Computed values

hybrid DFT (HSE06) run on SrCu2GeSe4 (P3221), cell parameters taken from SrCu2GeS4 finished: onset of strong absorption (10 per μm) = 2.736 eV, reflectance at 589 nm = 26.22 %, refractive index at 589 nm = 3.099, extinction coefficient at 589 nm = 0.000, refractive index at 193 nm = 2.381, extinction coefficient at 193 nm = 1.647
DFT (PBEsol) run on strontium bismuth sulfide SrBi2S4 (Cmcm) finished: onset of strong absorption (10 per μm) = 1.925 eV, reflectance at 589 nm = 43.98 %, refractive index at 589 nm = 4.755, refractive index at 193 nm = 1.442, extinction coefficient at 193 nm = 1.548
M06-SX run on Al6NP4As (P3m1), under 8 GPa finished: onset of strong absorption (10 per μm) = 4.306 eV, reflectance at 589 nm = 22.90 %, refractive index at 589 nm = 2.835, extinction coefficient at 589 nm = 0.020, refractive index at 193 nm = 2.572, extinction coefficient at 193 nm = 3.261
hybrid DFT (HSE06) run on 2H-WTe2, under uniaxial strain of +1.5% in the [11-20] direction (remark: doubtful) finished: onset of strong absorption (10 per μm) = 1.685 eV
AK13 run on PbGe2SSe2 (Imm2) finished: onset of strong absorption (10 per μm) = 1.678 eV, reflectance at 589 nm = 44.06 %, refractive index at 589 nm = 4.436, extinction coefficient at 589 nm = 1.474, refractive index at 193 nm = 0.988, extinction coefficient at 193 nm = 1.908
DFT (r2SCAN) run on BiSc3O6 (R-3) finished: onset of strong absorption (10 per μm) = 4.235 eV, reflectance at 589 nm = 15.35 %, refractive index at 589 nm = 2.288, extinction coefficient at 589 nm = 0.000, refractive index at 193 nm = 2.236, extinction coefficient at 193 nm = 1.633
DFT (r2SCAN) run on Al2SSeTe (P1) finished: onset of strong absorption (10 per μm) = 3.481 eV, reflectance at 589 nm = 20.05 %, refractive index at 589 nm = 2.621, extinction coefficient at 589 nm = 0.017, refractive index at 193 nm = 2.294, extinction coefficient at 193 nm = 2.170
DFT (r2SCAN) run on Ca4TeSF4 (Cmmm), under uniaxial strain of -1.2% in the [010] direction finished: onset of strong absorption (10 per μm) = 3.662 eV, reflectance at 589 nm = 13.72 %, refractive index at 589 nm = 2.177, extinction coefficient at 589 nm = 0.000, refractive index at 193 nm = 1.814, extinction coefficient at 193 nm = 1.910